Crystal  Case  Theory  Remark  Reaction barrier height [eV]  Reverse activation energy relative to the adsorbed products [eV]  Overall energy barrier (largest increase from any state to a subsequent one, including desorption) [eV]
hydrogen-terminated germanium (111) with one Ge-H bond per top-layer atom  etch step (*Ge)GeCl3 → *GeCl + GeCl2(g) (GeCl2 leaving), A_cell = 1.25 nm²  rev-vdW-DF2//r2SCAN+rVV10  r2SCAN+rVV10 missed its lab check on barriers  0.90  0.57  0.90